formula	space group	method	result
Cu4KAs2	No. 166	r2SCAN	shear elastic modulus 22 GPa; modulus of elasticity 59 GPa
Ti28N33	Fmmm	r2SCAN	shear elastic modulus 171 GPa; modulus of elasticity 419 GPa
BiAg2Ca5	No. 140	r2SCAN	shear elastic modulus 17 GPa; modulus of elasticity 43 GPa
Mo3Nb2O14	No. 8	r2SCAN+rVV10	shear elastic modulus 52 GPa; modulus of elasticity 129 GPa
YNa2F5	No. 63	r2SCAN	shear elastic modulus 26 GPa; modulus of elasticity 67 GPa
AlNb3Si2Sb3	No. 59	r2SCAN+rVV10	shear elastic modulus 105 GPa; modulus of elasticity 252 GPa
BiKTeO6	No. 149	r2SCAN	shear elastic modulus 24 GPa; modulus of elasticity 63 GPa
Li3SbSe4	No. 31	r2SCAN+rVV10	shear elastic modulus 11 GPa; modulus of elasticity 28 GPa
Zn3Pt	No. 139	r2SCAN	shear elastic modulus 48 GPa; modulus of elasticity 130 GPa
BaLaPd2	Pmn21	r2SCAN	shear elastic modulus 15 GPa; modulus of elasticity 42 GPa
SrMgSbI	P3m1	r2SCAN	shear elastic modulus 15 GPa; modulus of elasticity 38 GPa
Zn3Rh2GeO8	C2/m	r2SCAN	shear elastic modulus 70 GPa; modulus of elasticity 186 GPa
ThNiIrGa2	P4/nmm	r2SCAN	shear elastic modulus 53 GPa
calcium tetrafluoroborate	No. 14	r2SCAN	shear elastic modulus 15 GPa; modulus of elasticity 40 GPa
Ru3V2Te	No. 139	r2SCAN	shear elastic modulus 39 GPa; modulus of elasticity 95 GPa
Zn5Ni4MgGe2	No. 74	r2SCAN+rVV10	shear elastic modulus 58 GPa; modulus of elasticity 152 GPa